Ti6InSn (space group P-6m2, no. 187)
functional: MACE-MPA-0 (machine-learned potential)
incompressibility: 116 GPa

VTaRh6 (space group P4/mmm, no. 123)
functional: PET-MAD-S 1.6 (machine-learned potential)
incompressibility: 236 GPa

InMnSn (space group P4/nmm, no. 129)
functional: PET-OMat-S (machine-learned potential)
incompressibility: 55 GPa

Na2YAsO4 (space group P2/m)
functional: SevenNet-l3i5 (machine-learned potential)
incompressibility: 82 GPa

BaAg4As2 (space group R-3m)
functional: DFT (PBEsol)
incompressibility: 70 GPa

Al3P2As (space group P3m1, no. 156)
functional: DFT (PBEsol)
incompressibility: 82 GPa

ZnSnS2 (space group Pmc21)
functional: rVV10
incompressibility: 23 GPa

Ti2IrAl3 (space group R-3m, no. 166)
functional: hybrid DFT (HSE06)
incompressibility: 163 GPa

Ta5Pt (space group Cmmm, no. 65)
functional: MACE-MPA-0 (machine-learned potential)
incompressibility: 224 GPa

wurtzite-derived Mg2SbN3
functional: DFT (r2SCAN)
incompressibility: 127 GPa

PtIr2CuAl4 (space group P4mm, no. 99)
functional: PET-OMat-S (machine-learned potential)
incompressibility: 179 GPa

Rb3At2IBr3Cl3 (space group Cm, no. 8)
functional: DFT (PBEsol)
incompressibility: 10 GPa

HfSi2C3 (space group Pmm2, no. 25)
functional: PET-OMAD-S (machine-learned potential)
incompressibility: 182 GPa

TiWInC (space group P6_3mc, no. 186)
functional: PET-OMat-S (machine-learned potential)
incompressibility: 154 GPa

Ba4Ag3AuAs2P2 (space group Imm2, no. 44)
functional: PET-OMat-S (machine-learned potential)
incompressibility: 49 GPa

CsRbLi2Zn2S4 (space group C2, no. 5)
functional: PET-OMat-S (machine-learned potential)
incompressibility: 33 GPa

chalcopyrite ZnGeSb2
functional: PET-OMAD-S (machine-learned potential)
incompressibility: 49 GPa

SrPb2SnTe4 (space group P4/mmm, no. 123)
functional: hybrid DFT (HSE06)
incompressibility: 40 GPa

BaRaTe6 (space group P-4)
functional: PET-MAD-S 1.6 (machine-learned potential)
incompressibility: 24 GPa

Zn5Se4Te (space group R3m)
functional: Stillinger-Weber (force field)
incompressibility: 74 GPa

SrMg2PtIn (space group I4mm, no. 107)
functional: PET-OMat-S (machine-learned potential)
incompressibility: 45 GPa

TaNbSiGe (space group Pmm2)
functional: PET-MAD-S 1.6 (machine-learned potential)
incompressibility: 167 GPa

chalcopyrite magnesium germanium phosphide
functional: DFT (r2SCAN)
incompressibility: 72 GPa

V3GaO6 (space group R3, no. 146)
functional: DFT (PBEsol)
incompressibility: 232 GPa

Zn4SeS2Te (space group I-4, no. 82)
functional: Stillinger-Weber (force field)
incompressibility: 82 GPa

AgGa2S3I (space group Cm, no. 8)
functional: DFT (PBEsol)
incompressibility: 40 GPa

SrSnF6 (space group R-3, no. 148)
functional: DFT (PBEsol)
incompressibility: 6 GPa

MgTaCu2 (space group Fm-3m, no. 225)
functional: DFT (r2SCAN)
incompressibility: 143 GPa

BeCu2Br4 (space group I-42m, no. 121)
functional: DFT (PBEsol)
incompressibility: 30 GPa

ZrTaW2Si2 (space group Fmm2)
functional: hybrid DFT (HSE06)
incompressibility: 232 GPa

WPd4 (space group I4/m, no. 87)
functional: MACE-MPA-0 (machine-learned potential)
incompressibility: 213 GPa

CsBC (space group P-6m2, no. 187)
functional: DFT (r2SCAN)
incompressibility: 108 GPa